DFT results

At the PET-OMat-S (machine-learned potential) level, Mn2Fe9Co (P-6m2) shows a C44 of 108.9 GPa, a ν_VRH of 0.202, a polycrystalline longitudinal elastic wave velocity v_l of 6.137 km s⁻¹, a transverse sound velocity v_t of the polycrystalline aggregate of 3.752 km s⁻¹ and a θ_D^el of 567.9 K.
At the PET-OMat-S (machine-learned potential) level, LuTi2Ir2 (I4/mmm) shows a C44 of 29.41 GPa, a ν_VRH of 0.387, a polycrystalline longitudinal elastic wave velocity v_l of 4.158 km s⁻¹, a transverse sound velocity v_t of the polycrystalline aggregate of 1.786 km s⁻¹ and a θ_D^el of 224.8 K.